Simulation summary

amorphous InGaZnO4 generated with a cooling rate of 270 K/ps, Zn atom (bonded to 4 O; 3.01 Å from the defect) at interstitial H (charge -1; as H on metal; nearest metals Zn at 1.7 Å, In at 1.8 Å, Ga at 3.0 Å, Zn at 3.0 Å and Ga at 3.5 Å); r2SCAN (remark: not checked against measurements; a learned potential made the glass; usually not the lowest form at this charge; without the cell's charged background, about 0.2 eV higher per unit of positive charge; with the core hole its sign may differ); initial-state contribution to the Zn 1s binding energy shift from the average over Zn atoms in the defect-free film 0.29 eV; initial-state Zn 1s core-level binding energy shift relative to the same atom in the defect-free structure 0.03 eV